Calculated properties

optB88-vdW run on ordered VSe0.25Te1.75 [P3m1, no. 156], at the lattice parameters of Mo4SeTe7 finished: net magnetization = 0.31 μB per atom
HSE06@PBE run on TaNbO5 [Cm, no. 8] finished: theoretical electronic band gap = 4.69 eV